Crystal; Symmetry; System; Functional; Remark; Result
tetragonal Ag2BInS4; I-4; (100) surface, 11.1-Å-thick slab; SevenNet-l3i5 (machine-learned potential); -; specific surface energy 0.46 J/m²
orthorhombic F7Na2NiV; Imma; neutral vanadium antisite on the nickel site, 44-atom supercell; HSE; not the ground state; "mean outward displacement of first-shell atoms from the defect site 0.049 angstrom; maximum atomic displacement in the host lattice 0.082 angstrom"
In4AlAs3Sb2; P1; -; HSE; -; "theoretical maximum bandgap in the neighbourhood of the Fermi energy 0.277 eV; theoretical ε(lowest unoccupied) − ε(highest occupied) 0.277 eV"
orthorhombic C3Nb2Zr; Immm; -; HSE12s+SOC; -; electronic DOS in a window of about ±0.2 eV centered on the Fermi energy 0.262 states/eV per atom
monoclinic BiInTe3; P2_1/m; atomically thin sheet, 1-layer slab; HISS; -; theoretical min. direct gap 1.488 eV
hexagonal CaCuSb; P6_3/mmc; -; HSE; doubtful; theoretical min. direct gap 1.236 eV
Te6TiZr2; -; neutral titanium antisite on the zirconium site in a sheet, 27-atom supercell; r2SCAN+SOC; -; work function 5.01 eV
monoclinic Cd4Mg2S2SeTe3; C2; -; HSE; -; theoretical band-gap energy 0.34 eV
tetragonal NiRu2Y3; P4/mmm; (110) surface, 9.5-Å-thick slab; HSE; -; work function 3.42 eV
hexagonal CaGeIn; P6_3/mmc; barium at the calcium position (next to 6 Ge), 1 of 12 replaced; GGA-PBEsol; -; substitution energy -0.25 eV
orthorhombic AlLa2Ru2; Immm; (100) surface, 6.0-Å-thick slab; rev-vdW-DF2; -; work function 3.22 eV
NpRh2Ge2; I4/mmm; Si substituting for Ge, 25% Si; HSE; -; "electronic DOS in a window of about ±0.4 eV centered on the Fermi energy 0.328 states/eV per atom; spin polarization near the Fermi level 5.26 %; net spin magnetization integrated over the cell 8.62 μB; largest local spin magnetic moment μ_spin 3.854 μB"
cubic F6NaRe; Fm-3m; -; GGA-PBEsol; -; magnetization M 0.25 μB per atom
trigonal Al5PdY3; P31m; -; LDA; -; electronic DOS in a window of about ±0.4 eV centered on the Fermi energy 0.361 states/eV per atom
rhodium; -; substitutional zirconium, 1 of 27 replaced; r²SCAN; -; substitution energy -2.43 eV
BaPtBi; P63/mmc; -; GGA-PBEsol; -; volume 30.6 Å³/atom